{"compound": "low-cristobalite SiO2(101) covered with OCH3 at an areal density of 4.9 nm⁻²", "system": "surface C atom (bonded to 3 H, and to C of the adsorbate; 0.2 Å above the adsorbate-free surface's top heavy atom) beside reacted CO (turned into C2H3O (with CH3 from the slab, on O)), areal coverage of 0.61 per square nanometer", "method": "r2SCAN ΔSCF on r2SCAN+rVV10 geometries", "remark": "its lab check passed, but had no case like this; other products may be lower", "BE(C 1s) relative to E_vac of the surface prior to adsorption (single-line experimental calibration) [eV]": 289.89}
{"compound": "bare Mo(110) surface", "system": "C atom (in C14H20HfO; bonded to H, 2 C and Hf; one of 3 alike) of reacted Hf(MeCp)2Me(OMe) (rearranged), areal coverage of 0.65 per square nanometer", "method": "PBEsol ΔSCF on r2SCAN+rVV10 geometries", "remark": "its lab check passed, but had no case like this; other products may be lower", "C 1s BE (vs. E_F, one-point calibration to experiment) [eV]": 284.63}
{"compound": "beta-Si3N4 (10-10) (clean surface)", "system": "C atom (in a molecule with no bond to the surface; bonded to 3 H and Ga; C-Ga 1.88 Å) of intact adsorbed GaMe3, areal coverage of 0.76 per square nanometer", "method": "HSE06 ΔSCF on r2SCAN+rVV10 geometries", "remark": "its lab check passed, but had no case like this; partly dissociated, with a bond stretched by over 18%; at best metastable, as a reacted form is lower; less sure, as electrons probably drifted into a level that the hole pulls down", "BE(C 1s) relative to E_vac of the surface prior to adsorption (single-line experimental calibration) [eV]": 290.57}
{"compound": "(0001) surface of ruthenium with every fcc hollow occupied by one hydrogen atom", "system": "C atom (in a molecule with no bond to the surface; bonded to H, 2 C and Ru; one of 8 alike) of intact adsorbed Ru(EtCp)2, areal coverage of 0.99 per square nanometer", "method": "RPBE ΔSCF on r2SCAN+rVV10 geometries", "remark": "its lab check passed, but had no case like this; the hole is probably overscreened in this small cell", "C 1s BE (vs. E_F, one-point calibration to experiment) [eV]": 284.36}